Calculated properties

With binary-encounter-Bethe (BEB) theory on G0W0 levels//ωB97X-D3(BJ), we obtain for gaseous GaH3(py) (name: trihydrido(pyridine)gallium) (remark: not checked against measurements) a 10 eV total electron ionisation (EI) cross-section of 0.0660 Å², a 12 eV total electron ionisation (EI) cross-section of 0.997 Å², a 15 eV total electron ionisation (EI) cross-section of 2.90 Å², a 20 eV total electron ionisation (EI) cross-section of 6.52 Å², a 30 eV total electron ionisation (EI) cross-section of 11.9 Å² and a 50 eV total electron ionisation (EI) cross-section of 16.3 Å². With binary-encounter-Bethe (BEB) theory on Hartree-Fock orbitals with an ωB97M-V threshold, we obtain for gaseous Re(OH)4 (name: tetrahydroxorhenium) (remark: not checked against measurements; its ionization threshold is unsure) a 10 eV total electron ionisation (EI) cross-section of 0.0768 Å² and a 12 eV total electron ionisation (EI) cross-section of 0.288 Å². With binary-encounter-Bethe (BEB) theory on G0W0 levels//ωB97X-D3(BJ), we obtain for gaseous InMe2Cl (name: chlorodimethylindium) (remark: not checked against measurements) a 10 eV total electron ionisation (EI) cross-section of 0.0139 Å², a 12 eV total electron ionisation (EI) cross-section of 0.678 Å², a 15 eV total electron ionisation (EI) cross-section of 2.39 Å², a 20 eV total electron ionisation (EI) cross-section of 5.78 Å², a 30 eV total electron ionisation (EI) cross-section of 10.2 Å² and a 50 eV total electron ionisation (EI) cross-section of 13.8 Å². Calculations on gaseous GeH3(NMe2) (name: (dimethylamino)germane) with binary-encounter-Bethe (BEB) theory on G0W0 levels//ωB97X-D3(BJ) (remark: not checked against measurements) yield a 10 eV total electron ionisation (EI) cross-section of 0.215 Å², a 12 eV total electron ionisation (EI) cross-section of 0.548 Å², a 15 eV total electron ionisation (EI) cross-section of 1.98 Å², a 20 eV total electron ionisation (EI) cross-section of 5.07 Å², a 30 eV total electron ionisation (EI) cross-section of 9.46 Å² and a 50 eV total electron ionisation (EI) cross-section of 12.7 Å².